1. BiLaRb2S4 (P2/m, No. 10): MS2 (remark: doubtful: it includes the strain energy of another functional's geometry) formation energy -1.44 eV/atom
2. Ba2AlSbO6 (Fm-3m): MS2 (remark: doubtful: it includes the strain energy of another functional's geometry) formation energy -2.54 eV/atom
3. In2BeSiN4 (I-42m, No. 121): PET-OMat-S (machine-learned potential) formation energy -0.44 eV/atom
4. Sr2In6Si (P-3m1): HSE06 hybrid DFT (remark: doubtful: it includes the strain energy of another functional's geometry) formation energy -0.26 eV/atom
5. SnCd3SeTe3 (R3m, No. 160): DFT (PBEsol) formation energy -0.33 eV/atom
6. Y2SrTe4 (P2/m, No. 10): WC formation energy -1.55 eV/atom
7. HfLuN2 (R-3m, No. 166): HSE06 hybrid DFT (remark: doubtful: it includes the strain energy of another functional's geometry) formation energy -1.94 eV/atom
8. NpCs2Br6 (Fm-3m, No. 225): DFT (PBEsol) formation energy -1.66 eV/atom [observed: formation enthalpy -1682.3 kJ/mol (298.15 K)]
9. InCo3Y3 (Cmcm, No. 63): MACE-MPA-0 (machine-learned potential) formation energy -0.27 eV/atom
10. NbMoB2 (Amm2): DFT (PBEsol) formation energy -0.72 eV/atom
11. Au3Ba2Se2Te2 (I4/mmm, No. 139): PET-OMAD-S (machine-learned potential) formation energy -0.64 eV/atom
12. SnGe3S2Te2 (R-3m, No. 166): r2SCAN meta-GGA formation energy -0.11 eV/atom